Simulation summary

## bilayer heterojunction with a MoS₂ top layer and a polar CuBiP₂S₆ bottom layer, 2×2 stacked on 1×1, lattice mismatch accommodated by straining the polar layer, polarized away from MoS₂ with its Cu on the far side
HSE06-D3(BJ) on r2SCAN+rVV10 geometries results
remark: not checked against measurements
electrostatic potential difference (top vacuum minus bottom vacuum): -0.310 V

## adsorbate-free monoclinic WO₃(001) surface, ordered monolayer of the thiol C4H10S (R-SH → RS* + H*, R = butyl, H* on a surface anion)
r2SCAN+rVV10 on rev-vdW-DF2 geometries results
remark: this kind of calculation missed its lab check; at one density or more, protons moved, so the layer isn't quite the equation's product
packing density with the lower energy per molecule (1.84 vs. 3.69): 1.84 molecules/nm²

## dissociation of adsorbed CF₂C(O)CC(CF₃)O into adsorbed CF₃C(O)CC(CF)O and F on Cu(111)
harmonic transition-state theory on optB88-vdW//rev-vdW-DF2 results
remark: the same calculation in rev-vdW-DF2 missed its lab check on barriers
log10 kf(200 °C) in s⁻¹: 5.6
log10 kf(300 °C) in s⁻¹: 7.0
log10 kf(400 °C) in s⁻¹: 7.9
log₁₀(k_−1/s⁻¹), reverse step, per site with θ = 1 for each reacting adsorbate, T = 300 °C: 6.3

## bare W(110) slab, reaction MoOCl4 → MoOCl3* + Cl* at a full inhibitor layer of butanal (bound by butanal → C4H7O* + ½ H2; 4.0 per nm²), less one molecule per cell,, supercell area of 1.48 nm²
r2SCAN+rVV10 results
remark: not checked against measurements; the inhibitors move aside, over an unknown barrier
reaction energy with the products still adsorbed, referenced to the separated reactants: -4.20 eV

## wz-CoO(0001) with 5.7 bridging OH nm⁻², as a model of the native oxide on cobalt, reaction O-H* + MoO2Cl2 → O-MoO2Cl* + HCl, 1.40 nm² slab cell, gas phase at 10 Pa
transition-state theory on HSE06-D3(BJ)//r2SCAN+rVV10 results
remark: r2SCAN+rVV10 missed its lab check on sticking probabilities; a lower path may exist; a structure isn't fully relaxed; includes a rearrangement of the surface; other bonds change too; the adsorbed product is no minimum
log10 of net reaction events per site per second at 150 °C, disregarding competing reactions: -5.8
log10 of net reaction events per site per second at 250 °C, disregarding competing reactions: -2.4
log10 of net reaction events per site per second at 350 °C, disregarding competing reactions: -0.1
log10 of net reaction events per site per second at 450 °C, disregarding competing reactions: 1.6

## Ru(CH3)Cp(CO)2 adsorbed on Ru(0001)
detailed balance with unit sticking on r2SCAN+rVV10//rev-vdW-DF2 results
remark: the same calculation in rev-vdW-DF2 missed its lab check on binding energies
log10 of the desorption rate constant in s⁻¹ at 200 °C: -16.3
log10 of the desorption rate constant in s⁻¹ at 300 °C: -10.1
log10 of the desorption rate constant in s⁻¹ at 400 °C: -5.8

## amorphous In-Zn-O with In:Zn = 1:5, O atom (bonded to 1 In and 3 Zn; 2.73 Å from the defect) at interstitial H (charge -1; as H on metal; nearest metals Zn at 1.6 Å, Zn at 1.7 Å, Zn at 2.7 Å, Zn at 2.7 Å and Zn at 2.8 Å)
r²SCAN results
remark: not checked against measurements; a learned potential made the glass; usually not the lowest form at this charge; without the cell's charged background, about 0.2 eV higher per unit of positive charge; with the core hole its sign may differ
ΔEB(O 1s, initial state) with respect to the pristine-film O average: -0.14 eV
initial-state O 1s core-level binding energy shift relative to the same atom in the defect-free structure: -0.25 eV

## gas-phase dissociative ionization e⁻ + InH2(OEt) → InH(OEt) + H⁺ + 2 e⁻
PBE0-D3(BJ)//ωB97X-D3(BJ) results
remark: not checked against measurements
minimum energy thermochemically required for the reaction at 0 K: 16.44 eV

## the reaction CH3C(CH)OH* → CH2C(CH)OH* + H* on Pt(111)
RPBE//rev-vdW-DF2 results
forward activation barrier from the adsorbed reactant: 1.06 eV

## isolated neutral O–Rh atom pair, lowest electronic state found, relative to the separated-atom limit
scalar-relativistic r2SCAN results
remark: not checked against measurements
interaction potential at an internuclear distance of 0.45 Å: 977.5 eV
interaction potential at an internuclear distance of 0.5 Å: 722.6 eV
interaction potential at an internuclear distance of 0.6 Å: 390.2 eV
interaction potential at an internuclear distance of 0.7 Å: 210.9 eV
interaction potential at an internuclear distance of 0.8 Å: 116.7 eV
interaction potential at an internuclear distance of 0.9 Å: 65.87 eV

## an isolated pair of neutral Na and Pt atoms, lowest electronic state found, head-on collision, by centre-of-mass energy
scalar-relativistic r2SCAN results
remark: not checked against measurements
distance of closest approach at 300 eV: 0.764 Å
distance of closest approach at 1000 eV: 0.539 Å
distance of closest approach at 3000 eV: 0.371 Å

## an O vacancy near the interface of monoclinic HfO2(001) on amorphous SiO2, 0.7 Å into the monoclinic HfO2 from interface 1, total charge +1, reaction: H in the O vacancy → the vacancy + H on a nearby anion
r²SCAN results
remark: one path at one site in one model; the end is hardly a minimum; only H's modes are counted; not checked against measurements
zero-point energy contribution to the forward reaction barrier for hydrogen (¹H): 0.049 eV
zero-point correction to the forward migration or reaction barrier for ²H: 0.035 eV
ΔE_ZPE,rev (H): -0.044 eV
zero-point energy correction to the reverse barrier for deuterium: -0.031 eV
reaction ZPE change, products minus reactants, with ¹H: 0.093 eV
ΔE_ZPE (reaction, D): 0.066 eV

## the reaction Mo((CH3)3CN)* → Mo(CH3C(CH2)(CH3)N)* + H* on Mo/Si-terminated tetragonal MoSi2(110)
rev-vdW-DF2 results
remark: this method puts whole depositions too far uphill
ΔrE for separately adsorbed species: 0.18 eV

## O at the Rh(111)/TiN(111) coincidence interface with N-terminated TiN, substitutional solute on the Rh sublattice at 1.3 Å from the interfacial plane, 1.00 nm² per solute, 16:13 supercell matching, rotation 13.9°, in-plane strain in TiN of -0.4% and -0.4%
r²SCAN results
remark: not checked against measurements; an idealized interface, with no sites tried inside the TiN; the solute relaxes over 1 Å off that site
segregation energy with respect to the interstitial solute in bulk Rh (negative if bound): -0.51 eV

## N dopant at the O site of amorphous In-Ga-O with cation ratio In:Ga = 1:1, O site originally coordinated by Ga (1.83 Å) and two In (2.11 and 2.16 Å)
DD-PBE0 results
remark: a learned potential made the glass; not checked against measurements, and a related check on crystals missed; a single hole may be bound too weakly; one site in one model
transition level ε(+/0) measured down from the CBM: 1.26 eV
transition level ε(0/-) measured down from the CBM: 1.11 eV
transition level ε(+/0) measured from the VBM: 2.24 eV
transition level ε(0/-) measured from the VBM: 2.40 eV

## cubic yttrium(III) oxide, N_O center, charge +2, spin 1/2, about C1 symmetry, nucleus: O with 4 Y at 2.17 to 2.35 Å, 4.65 Å from the atom with the most spin
DD-PBE0 on HSE06 geometries results
¹⁷O isotropic hyperfine coupling constant: -1.92 MHz
uniaxial hyperfine constant b of the oxygen-17 nucleus (A∥ = a + 2b): -1.06 MHz
¹⁷O quadrupole coupling constant: -0.82 MHz
spin density integrated over the atom's Voronoi cell: 0.006 electrons

## O vacancy in the vicinity of the a-In₃GaZn₂O₈/a-Al₂O₃ interface, d = 1.4 Å from interface 2 into a-In₃GaZn₂O₈, first shell 1 Ga / 2 In / 1 Zn
HSE06 results
remark: one site in one model; the glass itself may hold the carrier; not converged with the cell's size; a lower structure may be missing; this method missed its lab check
+2/0 CTL referenced to the VBM of amorphous In₃GaZn₂O₈: 2.18 eV
thermodynamic transition level (+2/0), energy below the conduction band minimum of amorphous In₃GaZn₂O₈: 0.08 eV
+2/0 CTL referenced to the VBM of amorphous Al₂O₃: 2.68 eV
thermodynamic transition level (+2/0), energy below the conduction band minimum of amorphous Al₂O₃: 2.76 eV

## (101) face of alpha-cristobalite SiO₂ carrying 4.9 hydroxyls per square nanometre as single silanols, surface O atom (bonded to H and Si, and to Hf of the adsorbate; level with the adsorbate-free surface's top heavy atom) beside the adsorbed product of the step O-Hf(NEtMe)3* + NH3 → O-Hf(NH2)(NEtMe)2* + HNEtMe (earlier: Hf(NEtMe)4 binds at O-H and loses NEtMe as HNEtMe), at a coverage of 0.61/nm²
r2SCAN+rVV10 results
remark: the product may have lower forms
bond length d(O-H): 0.97 Å
bond length d(O-Si): 1.65 Å
O(surface)-Hf(adsorbate) bond distance: 2.53 Å

## β-Si3N4(0001) with 6.0 OH and 6.0 NH per nm², band of the Si-O stretch of OH bonded to Si (mixed with the antisymmetric Si-N stretch of NH bonded to two Si; motion of the slab's own bonds; 15 modes per cell), 1.5 nm² cell
rev-vdW-DF2 results
remark: not checked against measurements
infrared intensity I⊥ (per cell, field perpendicular to the surface plane): 270 km/mol

## Al₂O₃(0001) (α phase, bare surface), reaction Al* + 3 Hdmae(g) → Al vacancy holding 3 H + Al(dmae)3(g) (dmae = 2-dimethylaminoethoxide) at a top Al atom (originally bonded to 3 O), cell area 1.37 nm²
r2SCAN+rVV10 results
remark: this method missed its lab check on which materials etch
energy change of the overall reaction per etched atom: -2.25 eV

## m-zirconium oxide, Hᵢ center, charge 0, spin 1/2, about C1 symmetry, nucleus: Zr with 7 O at 2.13 to 2.26 Å and 1 H at 2.36 Å, with the most spin
HSE06 results
remark: hardly checked against measurements for such a metal; this charge is never the stable one; much of the isotropic part may be the PAW potential's error; the isotropic part is numerically unsure by about 3 MHz; the orbital term is left out, and may be large; the isotropic part lacks core polarization
isotropic hyperfine parameter a for zirconium-91: 61.4 MHz

## InGaZnO₄ with an amorphous structure, Zn atom (bonded to 4 O at 1.96 to 2.08 Å), no defects, quench #5
r2SCAN with semicore states results
remark: such values missed their lab check; a learned potential made the glass
⁶⁷Zn quadrupolar coupling constant C_Q: -20.1 MHz

## Ga₂O₃ with an amorphous structure, O atom (bonded to 3 Ga at 1.85 to 2.06 Å), no defects, quench #1
r2SCAN with semicore states results
remark: such values missed their lab check; a learned potential made the glass
¹⁷O C_Q: 5.23 MHz

## Lu-for-Al substitution at the (112̄0) 180° domain wall of wurtzite-structure AlN, inversion domain boundary of armchair type, q = 0, areal defect density 1/(107 Å²)
r2SCAN on r2SCAN+rVV10 geometries results
remark: not checked against measurements
binding energy of the defect to the domain wall, positive for attraction: 0.026 eV
abs(E_domain 1 − E_domain 2) of the defect: 0.000 eV

## zinc blende Al0.67Sc0.33N with B on 12.5% of the cation sites, stress-free, one quasi-random Al26Sc16B6N48 cell
r2SCAN+rVV10 results
volume per cation: 22.17 Å3

## the reaction WF6* + SiCl3* → WF5* + SiCl3F* on Si-terminated tetragonal WSi2(112)
harmonic transition-state theory on r2SCAN+rVV10//rev-vdW-DF2 results
remark: the same calculation in rev-vdW-DF2 missed its lab check on barriers; a much lower path may exist; further bonds break past the saddle
log10 k_fwd (s⁻¹ per site, unit coverages) at 200 °C: -10.2
log10 k_fwd (s⁻¹ per site, unit coverages) at 300 °C: -6.3
log10 k_fwd (s⁻¹ per site, unit coverages) at 400 °C: -3.5
log₁₀(k_−1/s⁻¹), reverse step, per site with θ = 1 for each reacting adsorbate, T = 300 °C: -4.6

## pristine Si(100) with tilted dimers in a p(2×2) arrangement, AsH3 adsorbed, supercell area of 1.18 nm²
transition-state theory on rev-vdW-DF2//r2SCAN+rVV10 results
remark: this method missed its lab check on desorption
Arrhenius activation energy Ea,des for desorption of the intact molecule, T = 250 °C: 0.73 eV
log10 k_des (k_des in s⁻¹) for desorption of the intact molecule at 150 °C: 6.8
log10 k_des (k_des in s⁻¹) for desorption of the intact molecule at 250 °C: 8.5
log10 k_des (k_des in s⁻¹) for desorption of the intact molecule at 350 °C: 9.6
log10 k_des (k_des in s⁻¹) for desorption of the intact molecule at 450 °C: 10.4

## monoclinic hafnium dioxide in P2₁/c, Mo_Hf center, charge -3, spin 1/2, about C1 symmetry, nucleus: Mo with 5 O at 2.04 to 2.27 Å and 1 Hf at 2.74 Å, part of the defect and with the most spin
HSE06 results
remark: this charge is never the stable one
spin density integrated over the atom's Voronoi cell: 1.001 electrons
s-projected spin magnetization within the atom's PAW sphere: 0.003 electrons
atomic p spin population ρp (PAW sphere): -0.003 electrons
d-orbital spin population in the atom's PAW sphere: 0.874 electrons

## Si0.5Ge0.5(100)-(2×1), with one H on each dimer atom, band of the bend of SiH bonded to three Ge (2 modes per cell) at the reacting site after the step Si-H* + Hf(NMe2)4 → Si-Hf(NMe2)3* + HNMe2, 1.2 nm² cell
rev-vdW-DF2 results
remark: not checked against measurements; one random arrangement of the alloy; the product may have lower forms
infrared intensity I⊥ (per cell, field perpendicular to the surface plane): 0.3 km/mol

## t-phase ZrO₂ (space group P42/nmc) with 3.12 cation% Gd and 3.12 cation% Nb, stress-free, Zr₃₀GdNbO₆₄ SQS supercell, one configuration
r²SCAN results
remark: the same calculation in r2SCAN+rVV10 missed its lab check
mean static dielectric constant at fixed strain: 56.0
lowest eigenvalue of the clamped static dielectric tensor: 18.7
middle eigenvalue of the static dielectric tensor at fixed strain: 71.5
largest principal static relative permittivity ε^S: 77.8

## tetragonal vanadium trialuminide (Al₃V) in I4/mmm, v_Al center, D0_22 structure
PBEsol results
remark: the same calculation in r2SCAN missed its lab check on diffusion in compounds
E_f,eff (300 °C, stoichiometric composition): 1.83 eV

## Pca2_1 Hf₀.₅Zr₀.₅O₂ (101) slab in vacuum (6 cation layers), (1×2) slab polarized along c, alternating planes of hafnium and zirconium, 1 O²⁻ per 74 Å² cell taken from the negative face and placed on the positive face
r2SCAN+rVV10 results
remark: not checked against measurements
interlayer relaxation between cation layers 1 and 2 relative to the bulk (numbered from the positive polar surface): -19.6 %
interlayer relaxation between cation layers 2 and 3 relative to the bulk (numbered from the positive polar surface): 8.9 %
interlayer relaxation between cation layers 3 and 4 relative to the bulk (numbered from the positive polar surface): -1.5 %
interlayer relaxation between cation layers 4 and 5 relative to the bulk (numbered from the positive polar surface): 2.6 %
interlayer relaxation between cation layers 5 and 6 relative to the bulk (numbered from the positive polar surface): -7.6 %